Computed values

Ge3C (P3m1); DFT-PBEsol; density of electronic states g(E) within roughly 0.2 eV on either side of the Fermi level: 0.225 states/eV per atom; average electron speed at the Fermi level: 4.633 10⁵ m/s
Pb2CGe (P3m1), 8 GPa; WC; density of electronic states g(E) within roughly 0.2 eV on either side of the Fermi level: 0.323 states/eV per atom
PbLiH3 (Pm-3m); DFT (LDA); density of electronic states g(E) within roughly 0.2 eV on either side of the Fermi level: 0.156 states/eV per atom; Hill shear modulus: 21.55 GPa; Young's modulus (Voigt–Reuss–Hill average): 56.73 GPa; elastic modulus C11: 64.55 GPa; elastic modulus C12: 44.98 GPa; elastic modulus C44: 36.27 GPa
Sn2SeTe3 (P3m1); DFT-r2SCAN; density of electronic states g(E) within roughly 0.2 eV on either side of the Fermi level: 0.493 states/eV per atom
GaIn2 (P-62m); WC (remark: doubtful); density of electronic states g(E) within roughly 0.2 eV on either side of the Fermi level: 0.410 states/eV per atom
AlAg (Cmmm), 2.5 GPa; DFT-PBE; density of electronic states g(E) within roughly 0.2 eV on either side of the Fermi level: 0.274 states/eV per atom; average electron speed at the Fermi level: 10.64 10⁵ m/s
GaAuSeTe (R3m); optB88-vdW; density of electronic states g(E) within roughly 0.2 eV on either side of the Fermi level: 0.716 states/eV per atom; average electron speed at the Fermi level: 4.252 10⁵ m/s
NbTaV2Si4 (Pmm2); DFT-PBEsol; density of electronic states g(E) within roughly 0.2 eV on either side of the Fermi level: 0.417 states/eV per atom